{"compound": "clean Al(111) single-crystal surface", "system": "ordered monolayer of the thiol C2H6S (R-SH → RS* + ½ H2, R = ethyl), 4.84 molecules per nm², 1 per cell", "method": "BEEF-vdW on rev-vdW-DF2 geometries", "remark": "this kind of calculation missed its lab check; such changes were mostly too negative; a thicker slab binds a little more weakly", "change in work function on coating [eV]": -0.86}
{"compound": "amorphous InZnO_x (In/Zn = 1/1)", "system": "O atom (bonded to 4 Zn at 1.96 to 2.04 Å), defect-free, quenched sample 7", "method": "r2SCAN", "remark": "such values missed their lab check; a learned potential made the glass", "quadrupole coupling C_Q of ¹⁷O [MHz]": -2.06, "field-gradient asymmetry η": 0.87}
{"compound": "amorphous InGaO_x (In/Ga = 1/5)", "system": "Ga atom (bonded to 4 O; 3.15 Å from the defect) at an O vacancy holding one H (charge +1; as H on metal; the missing O was bonded to 4 Ga; nearest metals Ga at 1.9 Å, Ga at 2.1 Å, Ga at 2.5 Å, Ga at 2.7 Å and Ga at 3.0 Å)", "method": "r2SCAN", "remark": "such values missed their lab check; a learned potential made the glass; the structure isn't a minimum in HSE06; includes a lasting rearrangement of the glass", "quadrupole coupling C_Q of ⁷¹Ga [MHz]": -20.8, "field-gradient asymmetry η": 0.81}
{"compound": "amorphous InGaZnO_x (In/Ga/Zn molar ratio 2/1/1)", "system": "H atom (neighbours Zn at 1.66 Å (which has 3 O), In at 1.82 Å (4 O); nearest O at 2.37 and 2.72 Å) at an O vacancy with one H 3.4 Å away (charge -1; as H on metal; the missing O was bonded to 3 In and 1 Zn; the metals nearest to the vacant site are Ga at 1.6 Å, In at 1.7 Å, In at 2.4 Å, Zn at 3.0 Å and In at 3.6 Å)", "method": "LAK on r²SCAN geometries", "remark": "such values missed their lab check, which had only other elements; a learned potential made the glass; metals trap two of the electrons, and in HSE06 such forms are almost never as stable as charge +1", "quadrupole coupling C_Q of ²H [MHz]": 0.064, "field-gradient asymmetry η": 0.45}